Computed values

When oxygen vacancy in amorphous mixed In–Ga oxide, metal ratio In:Ga = 3:1 (Fermi level at the conduction band minimum, against ½O2) is calculated with HSE (remark: a learned potential made the glass; not checked against measurements), the std. dev. over samples of the combined lowest formation energy and long-range migration barrier, charge +2 is 0.24 eV. We ran HSE06 (relaxed in HSE06) on a-InGaZnO4 containing one V_O (Fermi level at the conduction band minimum, against ½O2) (remark: a learned potential made the glass; not checked against measurements) and found that its std. dev. over samples of the combined lowest formation energy and long-range migration barrier, charge +2 is 0.17 eV. When an O vacancy in amorphous In-Ga-Zn oxide (In:Ga:Zn = 1:3:2) (Fermi level at the conduction band minimum, against ½O2) is calculated with DD-PBE0 (remark: a learned potential made the glass; not checked against measurements), the std. dev. over samples of the combined lowest formation energy and long-range migration barrier, charge +2 is 0.18 eV.